Simulation summary

AgFeO2 (space group C2/c) was studied in MS-B86bl, where its largest spin moment on one atom equals 0.993 μB.

Within DFT-r2SCAN, a (1 1 0) slab of Ni₅CuAl₄ (space group #123) (thickness t = 6.1 Å) is found to have a density of states within about 0.2 eV of the Fermi level of 0.571 states/eV per atom.

A (1 0 0) slab of V₂Se₃ (space group #2) (thickness t = 12.3 Å) was studied in DFT-HSE06 (remark: not the ground state), where its magnetic moment equals 0.8 μB per atom.

Va_H⁰ in HgC₄N₂H₄Br₂ (space group #12) (supercell of 26 atoms) was studied in rVV10, where its calculated widest gap near the Fermi level equals 0.896 eV and its calculated gap between filled and empty levels equals 0.896 eV.

TaW₃ (space group #123) was studied in N12, where its density of states within about 0.4 eV of the Fermi level equals 0.414 states/eV per atom.

Within rev-vdW-DF2, a (1 0 0) slab of CaRhSi (space group #129) (thickness t = 8.2 Å) is found to have a density of states within about 0.2 eV of the Fermi level of 0.584 states/eV per atom.

Cs5AgBr4 (space group I4/mmm) was studied in TM, where its electron effective mass equals 0.45 electron masses.

Within DFT-r2SCAN, Bi_Nb in A15 Nb₃Au (sublattice concentration 1/24) is found to have a substitution energy of 1.1 eV.

Ag substituting for Tl (site 2 of 2) in AuTlSb (space group Pna21) (1 in 8) was studied in DFT-PBEsol, where its density of states within about 0.4 eV of the Fermi level equals 0.335 states/eV per atom.

A slab cut parallel to the (112̄0) plane of FrZnBi (thickness t ≈ 9 Å) was studied in DFT-HSE06, where its calculated band gap equals 1.2 eV.

Within DFT-PBEsol, GdAlF6 (space group Fm-3m) is found to have a magnetic moment of 0.9 μB per atom.

A (1 0 0) slab of ordered ZnS₀.₆Se₀.₄ (space group #44) (thickness t = 3.9 Å) was studied in DFT-PBEsol, where its surface energy equals 0.4 J/m².

A neutral Cu-on-Ag antisite in Ag2CuSnSe4 (space group I-42m) (32-atom cell) was studied in HISS, where its density of states within about 0.4 eV of the Fermi level equals 0.423 states/eV per atom.

Nb₃W₂Mo₃ (space group #2) was studied in DFT-PBEsol (remark: doubtful: it relaxed to a cell whose proportions differ from the given one's by over 8%), where its formation energy equals -0.1 eV per atom.

A (101̄0) slab of Ti₆AuAs₂ (space group #189) (thickness t = 12.1 Å) was studied in DFT-r2SCAN, where its work function equals 4.0 eV.

Within rev-vdW-DF2, Va_Se⁰ (site 3 of 3) in ordered W₀.₅Mo₀.₅Se₀.₇₅Te₁.₂₅ (space group #156) (36-atom host supercell, chemical potentials taken from the elemental phases) is found to have a formation energy of 3.5 eV.

A (112̄0) slab of Ir₃Co (space group #166) (thickness t = 8.0 Å) was studied in DFT-HSE06, where its magnetic moment equals 0.6 μB per atom.

Within DFT-HSE06, P substituting for Se in NiCo2Se4 (space group I41/amd) (1 in 16) is found to have a density of states within about 0.4 eV of the Fermi level of 0.382 states/eV per atom.

Within rVV10, a 2D sheet of VTe₄ (space group #125) (2 layers thick) is found to have a density of states within about 0.2 eV of the Fermi level of 0.212 states/eV per atom, a spin polarisation near the Fermi level of 8.53 % and a largest spin moment on one atom of 1.419 μB.

Cs₂NiP₂S₆ (space group #14) was studied in vdW-DF2, where its largest spin moment on one atom equals 1.255 μB.

A neutral Ni vacancy in TiV2NiSi2 (space group R-3m) (24-atom cell, from the pure elements) was studied in DFT-r2SCAN, where its formation energy equals 0.5 eV.

Mo₃As₂P (space group #155) was studied in MS0, where its volume equals 15 Å³ per atom.

Within BLYP, Ta₂NbW₅ (space group #10) (remark: doubtful: it includes the strain energy of another functional's geometry) is found to have a formation energy of 0.0 eV per atom.

Within DFT-PBEsol, S_O (site 2 of 2) in K₃YB₂O₆ (space group #58) (sublattice concentration 1/24) is found to have a substitution energy of 3.3 eV.

Within r2SCAN+SOC, Arᵢ⁰ in Ba₄ZnAl (space group #123) (supercell of 24 atoms) is found to have a density of states within about 0.4 eV of the Fermi level of 0.836 states/eV per atom.

Sc3ZnGa2 (space group P4/mmm) was studied in rVV10, where its density of states within about 0.4 eV of the Fermi level equals 0.610 states/eV per atom.

Within DFT (LDA), BaAl₂Se₄ (space group #66) is found to have a hole mass (harmonic mean over directions) of 0.680 m_e.

Within TASK, Te_Br (next to 2 Ge and 1 Mn) in Mn₂GeBr₆ (space group #12) (sublattice concentration 1/24) is found to have a net spin moment of the cell of 39 μB and a largest spin moment on one atom of 4.621 μB.

Within DFT-r2SCAN, the (110) surface of V4CrCo (space group P4/mmm) (6.1 Å film) (remark: doubtful) is found to have a mean distance to the nearest neighbour of 2.469 Å, a distance between the film's outermost nuclei of 4.333 Å and a shortest distance between two atoms of 2.330 Å.

Within DFT-PBEsol, Zrᵢ⁰ in Ba₃ZrTi₂O₉ (space group #38) (supercell of 30 atoms) (remark: doubtful: the moment doesn't fit the electron count, so bands are partly filled on this k-mesh) is found to have a net spin moment of the cell of 1.381 μB and a largest spin moment on one atom of 0.200 μB.

The (0001) surface of Ir3Cu2 (space group R-3m) (10.7 Å film) was studied in DFT-HSE06, where its calculated band gap equals 0.0 eV.

Va_Sc⁰ (16-fold site) in Sc₃Ni₇P₄ (space group #12) (supercell of 28 atoms) was studied in rMS-RPBEl, where its density of states within about 0.4 eV of the Fermi level equals 0.586 states/eV per atom.